Simulation summary

Task: estimate the LAK on r2SCAN geometries result for an O atom (bonded to 1 In, 1 Ga and 1 Zn; 3.19 Å from the defect) at interstitial H (charge -1; as H on metal; nearest metals In at 1.8 Å, In at 2.0 Å, Ga at 3.0 Å, Ga at 3.0 Å and In at 3.1 Å) in am-InGaZnO4 (remark: such values missed their lab check; a learned potential made the glass; usually not the lowest form at this charge; includes a lasting rearrangement of the glass).
Answer: ¹⁷O C_Q 3.71 MHz